DFT results

gas-phase dissociation WOCl4(PMe3)⁺ (in loosely held pieces) → WOCl3(PMe3) + Cl⁺; ωB97M-V//ωB97X-D3(BJ) (remark: not checked against measurements); dissociation energy (T = 0 K): 6.60 eV
ZrO⁺ + Cl dissociation pathway of isolated ZrOCl⁺; ωB97M-V//ωB97X-D3(BJ) (remark: not checked against measurements); dissociation energy (T = 0 K): 4.36 eV
the gas-phase dissociation InH2Br⁻ → InH2 + Br⁻; ωB97M-V//ωB97X-D3(BJ) (remark: not checked against measurements); dissociation energy (T = 0 K): 1.50 eV
gas-phase dissociation CH2C≡CH⁻ → C2H⁻ + CH2, parent molecule: propargyl radical; ωB97M-V//ωB97X-D3(BJ) (remark: not checked against measurements); dissociation energy (T = 0 K): 4.21 eV
the gas-phase dissociation CHBr3⁻ → CBr3⁻ + H; ωB97M-V//ωB97X-D3(BJ) (remark: not checked against measurements); dissociation energy (T = 0 K): 2.74 eV
dissociation of La(NH2)⁺ into La and NH2⁺ in the gas phase; ωB97M-V//ωB97X-D3(BJ) (remark: not checked against measurements; an atom's spin-orbit lowering may be too small); dissociation energy (T = 0 K): 9.90 eV
gas-phase dissociation Pt(MeCp)Me⁻ (rearranged) → Pt(MeCp)⁻ (rearranged) + CH3; ωB97M-V//ωB97X-D3(BJ) (remark: not checked against measurements); dissociation energy (T = 0 K): 2.96 eV
gas-phase dissociation RuH2(CO)⁺ (rearranged) → RuH2⁺ (rearranged) + CO; ωB97M-V//ωB97X-D3(BJ) (remark: not checked against measurements; unsure, as CCSD(T) disagrees; a ground state's spin is unsure); dissociation energy (T = 0 K): 1.57 eV
the gas-phase dissociation BCl2(OEt)⁻ → BCl(OEt)⁻ (as loosely held pieces) + Cl; ωB97M-V//ωB97X-D3(BJ) (remark: not checked against measurements; the ion is at best metastable; a dipole-bound anion wouldn't show in this basis); dissociation energy (T = 0 K): 3.56 eV
gas-phase dissociation n-C3F7⁺ → C3F6⁺ + F, parent molecule: heptafluoropropyl radical; ωB97M-V//ωB97X-D3(BJ) (remark: not checked against measurements); dissociation energy (T = 0 K): 3.76 eV
[W(N2)]⁻ → N2 + W⁻ (gas phase); ωB97M-V//ωB97X-D3(BJ) (remark: not checked against measurements; includes a large, rough spin-orbit shift; a ground state's spin is unsure; spin-contaminated); dissociation energy (T = 0 K): 0.45 eV
gas-phase dissociation SbMe2⁻ → SbMe⁻ + CH3; ωB97M-V//ωB97X-D3(BJ) (remark: not checked against measurements); dissociation energy (T = 0 K): 2.13 eV